Computed values

- an SnS-type monolayer of PbSnSSe (Sn and Se above, Pb and S below), in a form with no polar shift, on the polar form's lattice: HSE06 on r2SCAN+rVV10 geometries (remark: not checked against measurements) relative energy E$_{rel}$ with the polar configuration as reference 6.29 meV per 4-atom cell
- rhombohedral perovskite LaAlO$_3$, $\mathrm{H_{i}}$–$\mathrm{Sr_{La}}$ center, in its lowest form at each charge: HSE06 hybrid DFT (remark: rough, as the host's stress is far from linear; depends on the cell's size; not checked against measurements) relaxation volume at charge +1, Fermi level at the top of the valence band 4.5 Å³, defect relaxation volume in charge state +1 at E$_F$ = E$_{CBM}$ 3.0 Å³
- polar orthorhombic HfO$_2$ (space group Pca2_1) with 6.25% of the cations replaced by Ba and 6.25% by Mo, stress-free, one quasi-random Hf28Ba2Mo2O64 cell, uniform polarization reversal through the tetragonal structure: DFT (PBEsol) (remark: the same calculation in r2SCAN+rVV10 missed its lab check; the tetragonal structure is distorted; real films switch at far lower fields) forward-switching intrinsic E$_c$, from the steepest gradient of the energy–polarization path 9.6 MV/cm, homogeneous-switching coercive field from the path's steepest slope, backward 11.1 MV/cm
- the aqueous cleavage of the Si-O bond of Si(CH3)2-O in the ring Si(CH3)2O(SiH2O) (a cluster model of a low-k organosilicate) by F⁻, 3 further explicit waters, etchant at 1 mol/L, associative path: DLPNO-CCSD(T)/CBS//B3LYP-D4 plus ωB97M-V/SMD solvation (remark: this method missed its lab check; the change with temperature is unreliable) log10 of the pseudo-first-order Eyring rate constant per bond in s⁻¹ at 80 °C and 1 mol/L etchant 5.6
- NiSi2 (Fm-3m), Sb migration by the vacancy mechanism, on Si's site, paired with a vacancy of Si: r2SCAN meta-GGA (remark: not checked against measurements) solute–vacancy binding energy (positive = attractive) 0.76 eV
- (-111) surface of monoclinic HfO$_2$, hydroxylated with 2.3 terminal and 2.3 bridging OH plus 2.3 H$_2$O per nm², reaction O-H* + HfCl4 → O-HfCl3* + HCl (first ligand exchange), 1.31 nm² cell: HSE06-D3(BJ)//r2SCAN+rVV10 (remark: not checked against measurements; includes a rearrangement of the surface; other bonds change too) adsorption energy E$_{ads}$ of the reactant (negative = exothermic) -3.00 eV
- amorphous Si3N4 with 4.3 NH2 and 4.3 NH per nm², etch step (*N)3Si(OH) + H2O(g) → (*N)2Si(OH)2 + *NH (H2O breaking the Si-N back bond), at the Si that starts bonded to O at 1.65, N at 1.73, N at 1.78 and N at 1.79 Å, whose 1.79 Å bond breaks, 1.16 nm² cell: r2SCAN+rVV10 (remark: one patch of a glass that a learned potential made; one site of one small amorphous model; the surface is metastable, as it has a lower form) Si-O distance at the transition state (a bond that the reaction forms) 1.91 Å, N-H distance at the transition state (a bond that the reaction forms) 1.33 Å, scissile O–H bond length in the transition structure 1.17 angstrom, scissile Si–N bond length in the transition structure 2.10 angstrom, ν$_{imag}$(TS) (lower bound) 952 1/cm
- non-crystalline InGaZnO$_4$, Zn atom (with a share of the trapped electrons; neighbours O at 1.98 and 2.19 Å; H at 1.70 Å; nearest metal Ga at 2.51 Å; 1.42 Å from the defect) at an O vacancy with one H 2.1 Å away (charge -1; as H on metal; the missing O was bonded to 1 Ga and 2 Zn; the metals nearest to the vacant site are Zn at 1.4 Å, Ga at 1.6 Å, Zn at 2.8 Å, Zn at 3.4 Å and Zn at 3.6 Å): HSE06 ΔSCF on r2SCAN geometries (remark: not checked against measurements; a learned potential made the glass; metals trap two of the electrons, and in HSE06 such forms are almost never as stable as charge +1; without the cell's charged background, about 0.2 eV higher per unit of positive charge) Zn 2p core-level binding energy shift relative to the Zn average in the defect-free film -0.13 eV
- bulk ScF3 (Pm-3m), etch reaction ScF3(s) + PEt3(g) → ScF3(PEt3)(g): RPBE//r2SCAN+rVV10 (remark: only r2SCAN+rVV10 has a lab check's verdict) overall ΔE per removed atom 1.36 eV
- isolated Al adatom at the A-type step (square microfacet) of Au(111): transition-state theory on PBEsol with r2SCAN+rVV10's prefactor (remark: the same calculation in r2SCAN+rVV10 missed its lab check on barriers; the adatom is metastable, as it's lower once it enters or rearranges the surface) ledge-diffusion hop rate per path along the step bottom at 25 °C 5.8 s⁻¹, ledge-diffusion hop rate per path along the step bottom at 100 °C 1600 s⁻¹, ledge-diffusion hop rate per path along the step bottom at 250 °C 920000 s⁻¹, ledge-diffusion hop rate per path along the step bottom at 400 °C 3.2e+07 s⁻¹
- amorphous In-Zn-O with In:Zn = 5:1, O atom (neighbours In at 2.08 Å (which has 5 O), In at 2.14 Å (6 O), In at 2.21 Å (6 O), In at 2.30 Å (6 O)), defect-free, quenched sample 5: r2SCAN ΔSCF (remark: not checked against measurements; a learned potential made the glass) O 1s core-level binding energy shift relative to the O average in the defect-free film 0.21 eV
- rock-salt MgO with 4 B for Mg and 2 Mg vacancies in 16 formula units, lowest arrangement found, stress-free, space group Cm: r2SCAN+rVV10 (remark: not checked against measurements; the rock-salt cell is partly reconstructed) mean bond distance around Mg 2.070 angstrom, min. Mg bond length 1.888 angstrom, effective coordination number (ECoN) of Mg 5.4, maximum Mg displacement from the ideal position 1.65 angstrom, mean bond distance around B 1.376 angstrom, min. B bond length 1.362 angstrom
- clean 4H-SiC(11-20) surface, surface C atom (bonded to H and 3 Si; 0.1 Å below the adsorbate-free surface's top heavy atom) beside reacted acetic acid (split into C2H3O2 (on C and Si) and H (on C)), coverage 0.93 per nm²: r2SCAN ΔSCF on r2SCAN+rVV10 geometries (remark: other products may be lower) C 1s core-level binding energy (CLBE, from the surface's pre-adsorption vacuum level, aligned to one measured peak) 288.17 eV, C 1s chemical shift referenced to the substrate's own C 1s line 0.36 eV, ΔBE_initial(C 1s) vs. substrate peak -0.05 eV, final-state component of the C 1s CLS (referenced to the substrate line) 0.41 eV
- the reaction Ti(CH3)Cl3* + SiCl3* → Ti(CH3)Cl2* + SiCl4* on Si-terminated C49-TiSi2(021) (axes a < c < b): RPBE//rev-vdW-DF2 (remark: this method puts whole depositions too far uphill; an adsorbed state has a lower form, perhaps behind a barrier; the surface itself rearranges) ΔE$_r$ (each adsorbed species calculated separately) 0.15 eV
- alpha-Al2O3 (R-3c), Mn on Al's site, charge +1, spin 3/2, about C3 symmetry, nucleus: Al with 6 O at 1.84 to 1.99 Å, 2.82 Å from the atom with the most spin, mean of 3 alike: HSE06 hybrid DFT (remark: the isotropic part lacks core polarization) smallest-magnitude principal value of the ²⁷Al hyperfine tensor 3.27 MHz, principal ²⁷Al hyperfine coupling of second-largest magnitude 3.29 MHz, aluminum-27 A-tensor principal value with the largest magnitude 6.42 MHz
- gas-phase dissociative ionization e⁻ + Ti(NH2)(NMe2) → Ti(NH2) + NMe2⁺ (rearranged) + 2 e⁻: r2SCAN-D4//ωB97X-D3(BJ) (remark: not checked against measurements; a structure keeps a stray imaginary mode) thermodynamic threshold (T = 0 K) 9.48 eV
- amorphous HfO2 on amorphous Al2O3, O atom (bonded to 4 Hf at 2.11 to 2.53 Å; 4.5 Å from the defect's centre; 3.4 Å into the amorphous HfO2 from the other interface) at an O vacancy (charge +2; 4.1 Å into the amorphous HfO2 from the interface) in a stack: r2SCAN ΔSCF on HSE06 geometries (remark: atoms' shifts narrowly missed their lab check; one small model of the interface) defect-induced shift in the O 1s binding energy of the same atom 0.33 eV
- amorphous Ga-Zn-O with Ga:Zn = 5:1, O atom (bonded to 3 Ga; 3.02 Å from the defect) at an O vacancy with one H 2.9 Å away (charge -1; as H on metal; the missing O was bonded to 3 Ga; the metals nearest to the vacant site are Ga at 1.6 Å, Ga at 1.6 Å, Ga at 2.1 Å, Ga at 3.4 Å and Ga at 3.4 Å): r2SCAN meta-GGA (remark: not checked against measurements; a learned potential made the glass; metals trap two of the electrons; without the cell's charged background, about 0.2 eV higher per unit of positive charge; with the core hole its sign may differ) ΔE$_B$(O 1s, initial state) with respect to the pristine-film O average -0.10 eV, initial-state O 1s core-level binding energy shift relative to the same atom in the defect-free structure -0.47 eV
- amorphous In-Zn-O with In:Zn = 1:5, O atom (neighbours Zn at 2.03 Å (which has 4 O), In at 2.15 Å (5 O), In at 2.21 Å (5 O), In at 2.28 Å (6 O); 2.7 Å from the defect) at an O vacancy (charge 0; the missing O was bonded to 1 In and 3 Zn; nearest metals Zn at 1.7 Å, Zn at 1.8 Å, Zn at 2.1 Å, In at 2.2 Å and Zn at 2.9 Å): r2SCAN with half a core hole (remark: such values missed their lab check; a learned potential made the glass; it may ionize in a larger cell) oxygen K-edge absorption threshold shift ΔE relative to the same atom in the absence of the defect -0.28 eV, E$_{centroid}$(with defect) − E$_{centroid}$(without defect) for the same atom's O K-edge absorption -0.13 eV
- pristine (110) facet of GaP, reaction Zn (adatom) + Ga (top layer) → Zn (top layer) + Ga (adatom) (incorporation of an adatom), 1.25 nm² cell: r2SCAN+rVV10 mean length of the Zn atom's bonds to the host (as an adatom) 2.46 Å, mean length of the Zn atom's bonds to the host (in the top layer) 2.35 Å
- Co(tmeda)Cl2 adsorbed on Si-terminated CoSi2(111), tmeda: tetramethylethylenediamine: detailed balance with unit sticking on rev-vdW-DF2 (remark: this method missed its lab check on binding energies; some starts fell apart, so it may be short-lived) log10 k$_{des}$(200 °C) in s⁻¹ -5.0, log10 k$_{des}$(300 °C) in s⁻¹ -0.8, log10 k$_{des}$(400 °C) in s⁻¹ 2.1
- MoF6 adsorbed on hydroxylated wurtzite ZnO(10-10), with 3.0 terminal OH, 3.0 bridging OH and 3.0 H2O per nm², coverage 0.75 per nm², reacted: MoOF6 (with O from the surface, on Zn): HSE06-D3//r2SCAN+rVV10 (remark: not checked against measurements; other products may be lower) reactive chemisorption energy, gas-phase reference (negative = exothermic) -2.29 eV
- gaseous TiCl3(hfac)⁻, doublet, anion of: trichloro(hexafluoroacetylacetonato)titanium: ωB97X-D3(BJ) maximum Hirshfeld spin population ρ$_s$(Cl) 0.04, Hirshfeld spin population on the hexafluoroacetylacetonato ligand 0.04
- cubic boron nitride, Cu replacing B, charge -1, spin 1/2, about Cs symmetry, nucleus: N with 3 B at 1.49 to 1.51 Å and 1 Cu at 1.81 Å, 1.81 Å from the atom with the most spin: HSE06 hybrid DFT ¹⁴N Fermi contact hyperfine constant 7.95 MHz, dipolar hyperfine coupling T of ¹⁴N (A∥ = A$_{iso}$ + 2T) 5.72 MHz, ¹⁴N nuclear quadrupole coupling constant -1.67 MHz, electric field gradient asymmetry parameter 0.05, net spin within the atom's Voronoi cell 0.087 electrons, site-projected net spin of s character (PAW sphere) 0.004 electrons